[r2SCAN on r2SCAN+rVV10 geometries] Ir(111)-(2×2)-O (θ = 1/4, fcc sites), surface Ir atom (bonded to 9 Ir, and to N of the adsorbate; 1.1 Å below the adsorbate-free surface's top heavy atom) beside reacted Co(CO)3(NO) (split into C2CoNO3 (on Ir) and CO (on Ir and O)), at a coverage of 0.98/nm² (remark: other products may be lower): Bader effective charge of iridium in the ground state = 0.12 e, final-state partial charge on Ir from Bader analysis, including the charge of the core hole = -0.04 e